Computed values

InMe3 adsorbed on α-cristobalite SiO2(101) with 4.9 OCH3 per nm², coverage 0.61 per nm², intact | HSE06-D3//r2SCAN+rVV10 (remark: not checked against measurements; at best metastable, as a reacted form is lower in r2SCAN+rVV10) | adsorption energy (negative if bound) -0.71 eV
monoclinic HfO2 [P21/c], La on Hf's site next to Zr on Hf's site, net spin 1 μB at charge 0 and 0 μB at charge -1 | DFT-HSE06 (remark: such barriers missed their lab check, and real ones can be far lower) | classical capture barrier from the configuration-coordinate curves (electron capture at charge 0) 1.42 eV